At the HSE level, MgSnCl₆ [R3̄] shows a c33 of 62.96 GPa, a c44 of 23.29 GPa, a polycrystalline longitudinal sound velocity of 4.044 km/s, a shear sound speed (polycrystalline) of 2.474 km/s and a θD from the mean sound velocity of 281.4 K.
At the PBEsol+SOC level, ScPd₂Sb [Immm] shows a V/N of 17 Å3/atom.
At the HSE level, ordered MgS₀.₄Se₀.₂Te₀.₄ [Cm] shows a density of 3.159 g/cm³, a ⟨dNN⟩ of 2.536 Å, a lattice parameter a of 14.13 Å, a unit-cell parameter b of 4.269 Å, a lattice parameter c of 10.46 Å and a β (conventional cell) of 120.0 °.
At the r²SCAN level, Zn₂LaAuTe₄ [P2/m] (remark: doubtful: the cell's symmetry or starting geometry may have kept it from a lower structure) shows a lattice parameter a of 7.184 Å, a unit-cell parameter b of 4.391 Å, a lattice parameter c of 7.379 Å, a density of 7.261 g/cm³, a ⟨dNN⟩ of 2.749 Å and a d_min(Zn–first shell) of 2.600 Å.